First-principles data

When a sheet of HSnPO3 (+2.25% uniaxial strain in its plane, at right angles to a shortest lattice vector) is calculated with r²SCAN, the valence band maximum below the vacuum level is 6.4 eV.
We ran PBE on NiSi2 (Fm-3m) and found that its density of states within about 0.2 eV of the Fermi energy is 0.303 states/eV per atom and its Fermi velocity averaged over the Fermi surface is 6.880 10⁵ m/s.
Experiment gives FeS (phase not stated) at ambient pressure a density of 4.76 g/cm³. We ran PBEsol on FeS (P6₃/mmc, no. 194) (under 2 GPa pressure) (remark: doubtful) and found that its unit cell dimension a is 3.276 Å, its unit-cell parameter c is 5.007 Å, its density ρ is 6.275 g cm⁻³, its average nearest-neighbour interatomic distance is 2.268 Å and its mean distance between the iron site and the 8 closest atoms is 2.327 Å.
We ran r²SCAN on AlAsGa₂P₂ (P3m1, no. 156) and found that its calculated min. direct gap is 1.989 eV.
We ran PBEsol on CN₂Nb₂Ta (Immm, no. 71) and found that its density of states within about 0.2 eV of the Fermi energy is 0.425 states/eV per atom.
We ran PET-MAD-S 1.6 (machine-learned potential) on BrCl₂Rb₃ (P6̄m2, no. 187) and found that its enthalpy of formation is -2.2 eV atom⁻¹.
When Sr3Fe4Al4 (I-43m) is calculated with PBE, the unit cell dimension a is 7.771 Å.
We ran PBE on AuBiZr2O6 (P4/mmm) (at 3 GPa) and found that its calculated VBM–CBM gap is 0.0 eV.